compound, case, functional, remark, "segregation energy at the most stable site, relative to a substitutional site in bulk Cu (negative = favorable segregation) [eV]"
Mg at the Σ19 (331) symmetric tilt boundary about the [1-10] axis in fcc Cu, solute coverage of one atom per 1.11 nm², RPBE, the same calculation in r2SCAN missed its lab check, -0.30